Calculated properties

At the r2SCAN+rVV10 level, the ligand transfer F* + GeCl4 → Cl* + GeFCl3, which hands Cl to a top Mg atom (originally bonded to 5 F) on MgF2(110) (1.58 nm² cell) (remark: the saddle covers only part of the step) shows a chlorine-magnesium distance in the transition-state geometry, for the bond that forms of 2.67 Å, a germanium-fluorine distance in the transition-state geometry, for the bond that forms of 2.17 Å, a germanium-chlorine distance in the transition-state geometry, for the bond that breaks of 2.26 Å, a F-Mg interatomic distance at the saddle point, shorter of two bonds the reaction breaks of 2.01 Å, a F–Mg distance at the saddle point, longer of two bonds broken by the reaction of 2.02 Å and a lower-bound estimate of the imaginary harmonic frequency at the transition state of 33 cm⁻¹.